Computed values

Compound & Symmetry & Case & Functional & Remark & Result \\
\hline
L21 AlCu$_{2}$Ti & - & (001) in-plane biaxial strain of +0.8% & HISS & - & density of states within about 0.2 eV of the Fermi level 0.316 states/eV per atom; mean Fermi velocity 6.836 10⁵ m/s; energy relative to the unstrained cell 0.586 meV/atom; mean in-plane stress, positive in tension 0.748 GPa \\
Ca$_{2}$O$_{2}$Cl$_{3}$ & C2/m & - & r2SCAN & - & lattice constant a 12.40 Å; lattice constant b 4.038 Å; lattice constant c 6.179 Å; density 2.372 g/cm³; mean distance to the nearest neighbour 2.239 Å; β of the conventional cell 98.70 ° \\
RhMo & P2/m & - & HISS & - & density of states within about 0.2 eV of the Fermi level 0.537 states/eV per atom \\
orthorhombic IrV & - & uniaxial strain ∥ [100]: -1.5% & WC & - & mean Fermi velocity 2.745 10⁵ m/s \\
ZnNbSc$_{2}$ & P4/mmm & (100) in-plane biaxial strain of -3.6% & r2SCAN & without LO-TO splitting & highest zone-center phonon frequency 247 cm⁻¹ \\
InSnTe & R-3m & - & MACE-MPA-0 (machine-learned potential) & doubtful: it includes the strain energy of another functional's geometry & formation energy -0.23 eV per atom \\
InTlCs$_{2}$Te$_{2}$ & Pm & periodic 1/1 multilayer & PBEsol & - & calculated band gap 1.31 eV \\
AgCuBa$_{2}$C & P4/mmm & - & SOGGA & - & formation energy 0.19 eV per atom \\
MoS3 & Imma & - & PBEsol & without LO-TO splitting & highest zone-center phonon frequency 465 cm⁻¹ \\
rhombohedral CoTaO3 (cobalt tantalum oxide) & R-3 & - & r2SCAN & doubtful & hole mass (harmonic mean over directions) 5.439 m_e \\
GaCl$_{3}$ & P$\bar{1}$ & pressure: 3 GPa & HSE06+D3 & - & calculated smallest direct gap 5.281 eV \\
W$_{2}$Se$_{3}$Te & P3m1 & (0001) in-plane biaxial strain of +1.5% & optB88-vdW & - & lowest optical phonon at the zone centre (negative if imaginary) 17.75 cm⁻¹ \\